Simulation summary

hybrid DFT (HSE06) gives the (100) surface of MgAlO(PO4) (space group P21/c) (ending in Mg over O, from the bulk band edges) a conduction band minimum below the vacuum level of 1.4 eV.
r2SCAN with HSE06 band edges predicts that Li on Ca's site in γ-Ca2SiO4 (space group Pnma) (site 4a at 0 0 0, in the growth that favours it most) (remark: further charges may be stable) has an E_f(q = +1, E_F = E_VBM) of 2.32 eV, an E_f(q = 0, E_F = E_VBM) of 1.39 eV and an E_f(q = -1, E_F = E_VBM) of 3.14 eV.
DFT (r2SCAN) gives the (110) surface of Zn3BeO4 (space group Pmn21) (ending in BeO over ZnO, from the bulk band edges) a VBM depth below vacuum of 6.6 eV.
hybrid DFT (HSE06) gives the (010) Ca2HfS4 surface (space group Cmmm, No. 65) (top layer S, then 2 Ca, from the bulk band edges) a VBM depth below vacuum of 5.8 eV.
DFT (r2SCAN) gives the (21-30) OZn surface (top layer OZn, then OZn) an out-of-plane displacement of outer zinc atoms (positive away from the slab centre) of -0.27 Å and an out-of-plane displacement of outer oxygen atoms (positive away from the slab centre) of 0.01 Å.
HSE06 on a learned potential's paths predicts that O vacancy migration in K2NiF4-type Ba2O4Sn (ion charge: -2, path: the easiest) has an activation energy for migration of 0.50 eV.
r2SCAN on a learned potential's paths predicts that Sr vacancy migration in orthorhombic CuO2Sr (ion charge: 2, path: the easiest that leads in all three directions) has a migration energy for three-dimensional diffusion of 3.47 eV.
hybrid DFT (HSE06) predicts that S substituting for O (SO) in GeO6Se2 (space group Pa-3, No. 205) (remark: further charges may be stable) has a trap level E_t − E_v (-/2-) of 4.89 eV and a trap depth E_c − E_t (-/2-) of 0.20 eV.
r2SCAN+rVV10 gives the (110) SSeSr2 surface (space group P4/mmm, No. 123) (top layer SSeSr2, then SSeSr2) an out-of-plane displacement of outer selenium atoms (positive away from the slab centre) of 0.11 Å and an out-of-plane displacement of outer sulfur atoms (positive away from the slab centre) of -0.09 Å.
r2SCAN with HSE06 band edges predicts that Mg on In's site in Sc2In4O9 (space group P-3c1) (site 4d at 1/3 2/3 0.31) has a trap level E_t − E_v (0/-) of 0.90 eV and a trap depth E_c − E_t (0/-) of 3.11 eV.
r2SCAN+rVV10 with HSE06 band edges predicts that the Ti interstitial (Ti_i) in InP (remark: further charges may be stable) has a 0–0 transition energy for electron capture starting from charge state +3 of 0.91 eV, a Franck–Condon shift for electron capture at charge +3 of 0.18 eV, a mean phonon energy of the q → q − 1 electron-capture transition with q = +3 of 31 meV, a lower limit of the Huang-Rhys parameter for electron capture at q = +3 of 5.8, a classical barrier for electron capture by multiphonon emission at a center of charge +3 of 0.73 eV and a vertical emission energy for radiative electron capture by the +3 state of 0.73 eV.
r2SCAN+rVV10 gives the (001) AuLaSe2 surface (space group Pbcm, No. 57) (top layer a half-occupied layer of AuSe, then LaSe) an out-of-plane displacement of outer gold atoms (positive away from the slab centre) of -0.87 Å and an out-of-plane displacement of outer selenium atoms (positive away from the slab centre) of 0.03 Å.
DFT (r2SCAN) predicts that the (20-1) surface of Na2CN2 (space group C2/m) (ending in N over Na) has a surface energy γ of 0.4 J/m².
DFT (r2SCAN) gives the (20-1) Pd5Te surface (space group C2/m, No. 12) (top layer Pd2Te, then Pd) a workfunction of 4.7 eV.
r2SCAN+rVV10 gives BiSbO3 (space group Pnnm) a hull distance of 89 meV/atom, a cohesive energy of 4.12 eV per atom, a ρ_calc of 7.19 g/cm^3 and a ΔE_f with SOC of -1.259 eV per atom.
hybrid DFT (HSE06) predicts that the H interstitial (H_i) in AgBiCa2S4 (space group Fmm2, No. 42) has a trap level E_t − E_v (+/0) of 1.31 eV and a trap depth E_c − E_t (+/0) of 0.00 eV.